Computed values

NbNiSe3 in P21/m, #11 was studied in r2SCAN+rVV10, where its unscreened plasma energy of free electrons equals 2.26 eV, its least unscreened plasma energy over polarisations equals 1.35 eV, its lowest plasmon equals 19.89 eV, its sunlight absorbed by an opaque piece equals 57 %, its daylight through a 10 nm film equals 39 % and its width of hyperbolic range equals 0.00 eV.